Computed values

## Al2NbTi (P4/mmm, #123), neutral niobium vacancy defect, calculated in a cell of 32 atoms
DFT (PBEsol) results
electronic DOS in a window of about ±0.4 eV centered on the Fermi energy: 0.640 states/eV per atom

## LaPbPd (P31m, #157), indium atom occupying a lead lattice site, sublattice concentration 1/9
vdW-DF2 results
electronic DOS in a window of about ±0.4 eV centered on the Fermi energy: 0.482 states/eV per atom

## ordered Ba0.75Sr0.25 (P-6m2, #187)
rev-vdW-DF2 results
electronic DOS in a window of about ±0.2 eV centered on the Fermi energy: 1.585 states/eV per atom
average Fermi velocity: 1.873 10⁵ m/s

## TiPdCuIn (F-43m), neutral In-on-Cu antisite, 32-atom cell, from the pure elements
r²SCAN+SOC results
remark: doubtful: it includes the strain energy of another functional's geometry
defect formation enthalpy ΔH_f: 0.68 eV

## PtSr2Zn7 (P-4m2, #115), neutral xenon interstitial defect, calculated in a cell of 30 atoms
TASK results
electronic DOS in a window of about ±0.4 eV centered on the Fermi energy: 0.374 states/eV per atom

## Sc2Te3(11-20) slab (R-3, #148), 3.5-Å-thick slab
DFT (PBEsol) results
electron affinity χ: 4.17 eV

## Li3Hg2In3S8 (P-4)
HLE16 results
effective mass of electrons: 0.39 m₀

## AlHfPd6 (P4/mmm, #123), neutral palladium vacancy defect (next to 2 Al, 2 Hf and 8 Pd), calculated in a cell of 32 atoms
hybrid DFT (HSE06) results
electronic DOS in a window of about ±0.4 eV centered on the Fermi energy: 0.203 states/eV per atom